Computed values

[HSE] PtₓHf₁₋ₓSe₂ (x = 0.762) [P-3m1, No. 164], random-alloy phase: calculated band gap = 0.94 eV
[HSE] ZnₓMg₁₋ₓGeAs₂ (x = 0.75) [I-42d, No. 122], random-alloy phase: calculated band gap = 1.10 eV
[HSE] BeS0.754Se0.246 [F-43m], random alloy: calculated band gap = 3.82 eV
[HSE] (MnₓCa₁₋ₓ)₂SiO₄ (x = 0.25) [Pnma, No. 62], random-alloy phase: calculated band gap = 4.38 eV